DFT results

At the MACE-MPA-0 (machine-learned potential) level, Sn2GeSi2 [R3m] shows a lowest Γ-point phonon frequency excluding acoustic modes (imaginary reported as negative) of 28.76 cm-1.

At the DFT-PBE level, Na₃CuI₄ [No. 215] shows a lowest Γ-point phonon frequency excluding acoustic modes (imaginary reported as negative) of 27.64 cm-1 and a direction-averaged optical dielectric constant of 3.172.

According to PBE+D3(BJ), CaCdBr₄ [No. 10] (+3% axial strain along [001] at fixed cross-section) has a lowest Γ-point phonon frequency excluding acoustic modes (imaginary reported as negative) of 46.86 cm-1 and a direction-averaged optical dielectric constant of 3.614.

At the PET-OMat-S (machine-learned potential) level, Sc₂GaN₃ [No. 71] (fixed Sc₂AlN₃ cell) shows a lowest Γ-point phonon frequency excluding acoustic modes (imaginary reported as negative) of 105.7 cm-1.

According to MACE-MPA-0 (machine-learned potential), HfZr3O8 [C222] has a lowest Γ-point phonon frequency excluding acoustic modes (imaginary reported as negative) of 103.7 cm-1.

At the MACE-MPA-0 (machine-learned potential) level, Be₅CdO₆ [No. 8] shows a lowest Γ-point phonon frequency excluding acoustic modes (imaginary reported as negative) of 94.54 cm-1.

At the PET-OMat-S (machine-learned potential) level, ordered Sn₀.₂₅Si₀.₇₅ [No. 164] (-1.5% biaxial (10-10) strain at constant perpendicular cell length) shows a lowest Γ-point phonon frequency excluding acoustic modes (imaginary reported as negative) of 45.47 cm-1.

According to PET-MAD-S 1.6 (machine-learned potential), zinc-blende Si₀.₅Ge₀.₅ (+1.6% biaxial (110) strain at constant perpendicular cell length) has a lowest Γ-point phonon frequency excluding acoustic modes (imaginary reported as negative) of 394.6 cm-1.

According to PET-OMat-S (machine-learned potential), Mo₄GaTe₈ [No. 216] has a lowest Γ-point phonon frequency excluding acoustic modes (imaginary reported as negative) of 64.98 cm-1.

According to r²SCAN+D3(BJ), titanium orthosilicate [No. 65] has a lowest Γ-point phonon frequency excluding acoustic modes (imaginary reported as negative) of 130.8 cm-1.

At the PET-MAD-S 1.6 (machine-learned potential) level, copper gallium oxide [No. 194] (fixed CuInO₂ cell) shows a lowest Γ-point phonon frequency excluding acoustic modes (imaginary reported as negative) of 50.36 cm-1.

At the DFT (LDA) level, Rb₂Cs₂PI [No. 166] shows a lowest Γ-point phonon frequency excluding acoustic modes (imaginary reported as negative) of 28.84 cm-1.

According to DFT-PBEsol, KH₂PO₃Te [No. 8] has a lowest Γ-point phonon frequency excluding acoustic modes (imaginary reported as negative) of 69.36 cm-1, a direction-averaged optical dielectric constant of 3.347 and a mean long-wavelength refractive index of 1.829.

According to PET-OMAD-S (machine-learned potential), MgHfBi₂ [No. 166] has a lowest Γ-point phonon frequency excluding acoustic modes (imaginary reported as negative) of 81.80 cm-1.

According to PET-OMAD-S+D3(BJ) (machine-learned potential), monoclinic indium monoselenide (under biaxial strain of +2.25% in the (010) plane) has a lowest Γ-point phonon frequency excluding acoustic modes (imaginary reported as negative) of 42.55 cm-1.

According to DFT-PBE, NbSiC₂ [No. 115] has a lowest Γ-point phonon frequency excluding acoustic modes (imaginary reported as negative) of 195.5 cm-1.